Computed values

C (Fd-3m), Al on C's site next to O on C's site, charge -2, spin 1/2, about C1 symmetry, nucleus: Al with 1 O at 1.64 Å and 4 C at 1.81 to 2.21 Å, part of the defect, 2.5 Å from the atom with the most spin by hybrid DFT (HSE06) (remark: the isotropic part lacks core polarization) -> ²⁷Al principal hyperfine constant A_ii (smallest in magnitude) -5.15 MHz, ²⁷Al principal hyperfine constant A_ii (middle in magnitude) -9.39 MHz, ²⁷Al principal hyperfine constant A_ii (largest in magnitude) -9.92 MHz
bare α-Al2O3(0001), ligand transfer O* + COF2 → O-COF* + F*, which hands F to a top Al atom (originally bonded to 3 O), 1.37 nm² cell by transition-state theory on RPBE//r2SCAN+rVV10 (remark: not checked against measurements; a barrierless path may exist; a higher saddle may lie on the way; the saddle covers only a later part of the step) -> log10(k/s⁻¹) from the adsorbed state at 150 °C 9.9, log10(k/s⁻¹) from the adsorbed state at 250 °C 10.3, log10(k/s⁻¹) from the adsorbed state at 350 °C 10.6
hydroxylated m-HfO2(-111) with terminal and bridging OH coverages of 2.3 and 2.3 nm⁻², Co atom (bonded to 5 C and Co; one of 2 alike) of intact adsorbed dicobalt hexacarbonyl tert-butylacetylene, coverage 0.76 per nm² by r2SCAN+rVV10 -> shortest Co–C bond 1.74 Å, max. Co-C bond distance 1.97 Å, d_Co-Co 2.45 Å, height relative to the topmost heavy atom of the surface before adsorption 2.4 Å
bixbyite Y2O3, nitrogen-aluminum pair (N_{O}–Al_{Y}), charge +2, spin 1/2, on the Y site with 6 O at a mean 2.28 Å, about C1 symmetry, nucleus: O with 4 Y at 2.24 to 2.34 Å, 3.07 Å from the atom with the most spin by DD-PBE0 on HSE06 geometries -> ¹⁷O A_iso -2.63 MHz, electron–nuclear dipolar coupling constant T for ¹⁷O (A∥ = A_iso + 2T) -1.70 MHz, ¹⁷O quadrupolar coupling constant C_Q 0.72 MHz, ∫(ρ↑ − ρ↓) dV over the atom's Voronoi cell 0.009 electrons
the aqueous cleavage of the Si-O bond of Si(OSiH3)F2-OSiH3 (a cluster model of SiO2) by H3PO4, 2 further explicit waters, etchant at 1 mol/L, associative path by ωB97M-V/SMD//B3LYP-D4 (remark: this method missed its lab check) -> ΔE_el(separated reactants → reactant complex) -32.6 kJ mol⁻¹, ΔE_elec of TS1 (Si-O formation) vs. separated reactants -38.8 kJ mol⁻¹, electronic energy of adduct IM1 with respect to the separated reactants -35.3 kJ mol⁻¹, E_el(TS2, H transfer) − E_el(separated reactants) -10.5 kJ mol⁻¹, electronic energy of the addition intermediate Int2 relative to the separated-reactant asymptote -14.7 kJ mol⁻¹, electronic energy change from the separated reactants to transition state 3 (Si-O bond dissociation) -4.8 kJ mol⁻¹
unfunctionalized MgO(100), ordered monolayer of the thiol C12H26S (R-SH → RS* + H*, R = dodecyl, H* on a surface anion), 3.79 molecules per nm², 1 per cell by r2SCAN+rVV10 on rev-vdW-DF2 geometries (remark: not checked against measurements; protons moved, so the layer isn't quite the equation's product) -> SAM formation energy per molecule vs the unfunctionalized surface and gas-phase precursor (negative if exothermic) -1.47 eV
Ir(CH2CHCH2)(CO)3* → Ir(CH2CHCH2)(CO)2* + CO* on NH-precovered Ir(111) (5.6 NH/nm²), 1.61 nm² cell by harmonic transition-state theory on rev-vdW-DF2 (remark: this method missed its lab check on clean surfaces' barriers; the layer has a lower arrangement that the search missed; the layer rearranges into a higher form than its reference, and a lower one may exist; the search may have missed a lower arrangement of the layer; may be too fast, as any rise to the separated fragments isn't counted) -> log10(reaction probability per collision from the gas) at 300 °C, site blocking by the layer ignored 0.0
protolytic elimination of HCl from TiH(CH3)Cl2 + H2 to form TiH2(CH3)Cl in the gas phase by collision-limit rate theory on ωB97M-V//ωB97X-D3(BJ) (remark: this method missed its lab check on rates; no saddle was found, and the real rate may be far lower) -> common logarithm of an upper bound on the high-pressure-limit reaction probability per collision at 100 °C -25.4, common logarithm of an upper bound on the high-pressure-limit reaction probability per collision at 200 °C -19.9, common logarithm of an upper bound on the high-pressure-limit reaction probability per collision at 300 °C -16.3, common logarithm of an upper bound on the high-pressure-limit reaction probability per collision at 400 °C -13.8
wurtzite GaN, iron-fluorine pair (Fe_{Ga}–F_{N}), charge +1, spin 2, about Cs symmetry, nucleus: Ga with 4 N at 1.92 to 1.96 Å, 3.21 Å from the atom with the most spin, mean of 2 alike by DD-PBE0 on HSE06 geometries (remark: the isotropic part lacks core polarization) -> ⁶⁹Ga isotropic hyperfine coupling 14.2 MHz, axial hyperfine coupling constant b of ⁶⁹Ga (with A∥ = a + 2b) 1.19 MHz
TaN (P-62m), Sc on Ta's site, the lowest of the inequivalent sites, rich limits set by the pure elements or spontaneous vacancies, ignoring other compounds by PBEsol on r2SCAN geometries (remark: not checked against measurements; may not be converged with the cell's size) -> solution energy of Sc under Ta-rich conditions, relative to bulk Sc -1.86 eV, solution energy of Sc under N-rich conditions, relative to bulk Sc -4.55 eV
Co diffusion along the Σ5 (310)[001] symmetric tilt grain boundary in bcc Nb by DFT-PBEsol (remark: the same calculation in r2SCAN missed its lab check; metastable, as the host can rebuild around the defect) -> energy of substitutional Co relative to the lowest-energy Co configuration there 0.30 eV, Co interstitial(cy) energy relative to the Co ground-state configuration there 0.00 eV
ordered Ga0.875Al0.125As (No. 216), scandium atom occupying a gallium lattice site (Sc_{Ga}), an ordered alloy, on the 24g site with 4 As neighbours at a mean 2.46 Å by DFT (r2SCAN) -> Q_Bader(Sc), q = 0 1.67 e
ordered Hf0.5Zr0.5O2 (No. 7), strontium atom occupying a hafnium lattice site (Sr_{Hf}), polar orthorhombic phase, Hf and Zr in alternate (001) planes, charge -1, spin 1/2, about C1 symmetry, nucleus: Zr with 7 O at 2.01 to 2.35 Å, 2.1 Å from the atom with the most spin by hybrid DFT (HSE06) (remark: this charge is never the stable one; the isotropic part is numerically unsure by about 3 MHz; the isotropic part lacks core polarization) -> isotropic hyperfine parameter a for zirconium-91 14.8 MHz
Mo(110)-(2×1)-O surface, 0.5 ML O in threefold hollows, band of the N-N stretch of NH2 bonded to Mo and N (mixed with the wag of NH2 bonded to Mo and N; one mode per cell) at the reacting site after the step N2H4 → NHNH2* + H* (N2H4 dissociates at a bond to H), 1.1 nm² cell by r2SCAN+rVV10 (remark: the product may have lower forms) -> average bond length for the stretching mode 1.425 Å, axial component of the bond's Cartesian interatomic force constant 20.7 eV/Å², portion of the band attributable to the stated motion 61 %
Cu2Al3 (No. 164), C at a vacancy of Cu near Cu on Al's site, replacing one 1a Al atom by RPBE (remark: not checked against measurements; may depend on the cell's size) -> formation energy referenced to interstitial C beside a vacancy on the 1an Al site -1.49 eV
rutile SnO2 (P42/mnm), N on O's site next to Nb on Sn's site, in its lowest form at each charge by DD-r2SCAN (remark: not checked against measurements) -> V_rel (q = 0) 0.5 Å3, dE_f/dε for biaxial strain in the (001) plane, tension positive, q = 0 -23 meV/%, ∂E_form/∂ε for [100] uniaxial loading with free lateral relaxation, tensile strain positive, charge 0 -5 meV/%
HfSi2 (Cmcm), free-standing 1.3 nm diameter [100] nanowire, 30 atoms per repeat, as Hf10Si20, 300 K, current along the wire by DFT (r2SCAN) (remark: not checked against measurements; partly reconstructed from the ideal cut) -> ballistic conductance G_b with E_F shifted by -0.2 eV 3.36 G₀, ballistic conductance G_b with E_F shifted by -0.1 eV 2.07 G₀, ballistic conductance G_b with E_F shifted by +0.1 eV 5.85 G₀, ballistic conductance G_b with E_F shifted by +0.2 eV 5.97 G₀
amorphous indium-gallium oxide (1:1 In:Ga), In atom (neighbours O at 2.11, 2.14, 2.29, 2.31 and 2.35 Å; H at 1.80 Å; nearest metal Ga at 3.19 Å; 1.8 Å from the defect) at two interstitial H from a split H2 (charge 0; as one H on metal and a hydroxyl; the metals nearest to either H are In at 1.8 Å, Ga at 2.3 Å, In at 2.7 Å, In at 2.7 Å and In at 2.8 Å) by HSE06 ΔSCF on r2SCAN geometries (remark: not checked against measurements; a learned potential made the glass) -> In 3d core-level shift (CLS) from the mean In binding energy in the pristine film -0.38 eV
amorphous indium-zinc oxide (1:3 In:Zn), O atom (bonded to 4 Zn; 3.18 Å from the defect) at an O vacancy with one H 3.2 Å away (charge -1; as H on metal; the missing O was bonded to 4 Zn; the metals nearest to the vacant site are Zn at 1.5 Å, Zn at 1.6 Å, Zn at 2.0 Å, Zn at 2.7 Å and Zn at 3.2 Å) by HSE06 on r2SCAN geometries (remark: such values missed their lab check; a learned potential made the glass; it may ionize in a larger cell; metals trap two of the electrons, and in HSE06 such forms are almost never as stable as charge +1) -> nuclear quadrupole coupling constant C_Q of ¹⁷O -2.56 MHz
gas-phase dissociative ionization e⁻ + Ge(dmae)2 → Ge(dmae) + dmae⁺ (rearranged) + 2 e⁻, dmae: 2-dimethylaminoethoxo by PBE0-D3(BJ)//ωB97X-D3(BJ) (remark: not checked against measurements) -> thermodynamic energy threshold E_thr at 0 K 8.73 eV
lanthanum-doped Hf0.5Zr0.5O2, antipolar orthorhombic phase (Pbca), 12.5% of cation sites doped, 3.12% of oxygen sites vacant as compensation, clamped to the polar phase's (001) plane at 0% biaxial strain, in its own lowest orientation, one quasi-random Hf14Zr14La4O62 cell by HSE06 on r2SCAN+rVV10 geometries (remark: not checked against measurements) -> relative energy (polar Pca2_1 film = 0) 6.7 meV per formula unit
HfN (No. 225), freestanding 0.48 nm thick membrane with (110) surface orientation, made, 3 atomic layers, 300 K, current along [1-10] by DFT (r2SCAN) (remark: not checked against measurements; magnetic here, unlike the bulk, perhaps spuriously) -> ballistic conductance per unit width G/W 5.48 G₀/nm, ballistic conductance per unit cross-sectional area 0.888 ×10¹⁵ S/m², (G_bal/A)/(G_bal/A)_bulk 0.769, conductivity relative to bulk at the same constant relaxation time 0.431, percentage of ballistic conductance carried by majority-spin electrons 67 %
gas-phase ligand exchange between HfI4 and BCl3 to form HfClI3 and BCl2I by transition-state theory with Eckart tunneling on r2SCAN-D4//ωB97X-D3(BJ) (remark: not checked against measurements) -> log10(k_∞/cm³ molecule⁻¹ s⁻¹) at 100 °C -19.1, log10(k_∞/cm³ molecule⁻¹ s⁻¹) at 200 °C -18.1, log10(k_∞/cm³ molecule⁻¹ s⁻¹) at 300 °C -17.4, log10(k_∞/cm³ molecule⁻¹ s⁻¹) at 400 °C -16.9
V_O near the a-ZrO2/a-Al2O3 interface, 2.0 Å into the amorphous ZrO2 from interface 1, at a site bonded to 3 Zr, Fermi level at the VBM of amorphous ZrO2, against O2 molecules by DFT (r2SCAN) (remark: one site in one model; not checked against measurements) -> formation energy of the defect with charge q = 0 6.44 eV
the reactant complex of the gas-phase abstraction Hf(CH3O)4 + OH → Hf(CH3O)3(HCHO) + H2O, doublet by ωB97X-D3(BJ) -> S_rel (298 K, 1 bar, separated reactants as zero) -127.0 J/(mol K), additional inter-reactant Hf–O bond distance 2.00 Å, Mayer bond order (MBO) of the additional Hf–O bond linking the reactants 0.96, Hirshfeld charge of the first reactant fragment 0.26 e, excess of spin-up over spin-down electrons on the first reactant's atoms 0.99
MoSi2(110) surface step CH3I(a) → CH3(a) + I(a) (tetragonal phase, Mo/Si-terminated) by r2SCAN+rVV10//rev-vdW-DF2 (remark: the same calculation in rev-vdW-DF2 missed its lab check) -> activation energy from the adsorbed reactant 0.74 eV, transition-state energy relative to the gas-phase reactant -0.33 eV
Co (No. 225), foreign Sn atom on the (111) crystal face, unreconstructed, with the B step (close-packed, with a triangular microfacet), on the vicinal (332) surface with terraces 11.3 Å wide, one Sn per 7.3 Å of step, with Sn in place of a step-edge Co atom by DFT-PBEsol -> Sn site moment, m(Sn) 0.1 μB
OH- and H-capped Si0.5Ge0.5(100) (each dimer's Si bearing OH, its Ge bearing H, on alternate sides of the row), etch step (*GeH)(*Si)2Si(OH) + HF(g) → (*Si)2SiF(OH) + *GeH2 (HF breaking the Si-Ge dimer bond), at a site where one Si atom starts bonded to O at 1.66, Si at 2.35, Si at 2.37, Ge at 2.47 Å, 1.22 nm² cell by r2SCAN+rVV10 (remark: one random arrangement of the alloy) -> zero-point energy contribution to the activation energy from the adsorbed state -0.09 eV, zero-point energy correction to the transition-state energy, relative to the separated reactants -0.01 eV, ZPE contribution to the adsorption energy of the unreacted adsorbed state 0.08 eV, ΔZPE of reaction (separated reactants → product) 0.03 eV
amorphous In-Zn oxide (In:Zn = 2:1), In atom (bonded to 4 O at 2.05 to 2.17 Å), defect-free, quenched sample 4 by LAK on r2SCAN geometries (remark: such values missed their lab check, which had only other elements; a learned potential made the glass) -> ¹¹⁵In NQCC (C_Q) -284 MHz
P vacancy near the interface between Al2O3 and In-terminated InP(001), 1.9 Å into the InP from interface 2, the lower cation-terminated (001) face of InP against Al2O3, at a site bonded to 4 In by hybrid DFT (HSE06) (remark: one site in one model; the defect moves or rebonds away from this site) -> net spin polarization N↑ − N↓ in charge state +3 0.00 μB, minimum In–In distance across the vacancy (q = +3) 3.64 Å
Ta_2 cluster on monolayer MoTe2, lowest form found, unreacted with the surface by rev-vdW-DF2 (remark: the same calculation in r2SCAN+rVV10 missed its lab check; rests on an intact structure that is metastable against reacting with the surface; a cluster changed between flat and heaped in this method; the heaped form may be barely stable, or a saddle) -> energy gain per atom on clustering of isolated adatoms (positive if clustering is favourable) 1.46 eV, energy to remove one atom from the cluster as an isolated adatom 2.93 eV
rutile GeO2 (No. 136), vacancy-silicon pair (V_{Ge}–Si_{Ge}), charge -2, spin 1, about C1 symmetry by PBEsol on HSE06 geometries -> total net spin on germanium atoms -0.03 electrons, total net spin on oxygen atoms 2.04 electrons, total net spin on silicon atoms -0.01 electrons